DFT results

When Sn_{Cd} in CdTe (cadmium telluride) is calculated with DD-RSH-CAM (remark: spin-orbit coupling matters here, and is left out), the double donor level (+1/+2) above Ev is 0.88 eV, the double donor level (+1/+2) below Ec is 1.09 eV, the donor level (0/+1) above Ev is 1.19 eV and the donor level (0/+1) below Ec is 0.78 eV. Measurements on CdTe (F-43m) find a defect level above the valence band of 0.8 eV (for Sn, deep donor, Sn2+/3+ level) and a defect level below the conduction band of 0.85 eV (for Sn, deep donor, Cd site).